[DFT-r2SCAN] Co₃BSn (Pm3̄m, cubic), sheared by +1.5% between the [001] and [110] axes: density of states within about 0.2 eV of the Fermi level = 0.681 states/eV per atom, energy relative to the unstrained cell = 0.551 meV/atom, shear stress = 1.046 GPa